Simulation summary

Task: estimate the r²SCAN result for Si at the Σ11 (113)[1-10] symmetric tilt grain boundary in fcc Al (one solute atom per 0.93 nm²) (remark: not checked against measurements).
Answer: ΔE_seg,FS from substitutional bulk Al, solute in as-cleaved position, negative if bound -0.39 eV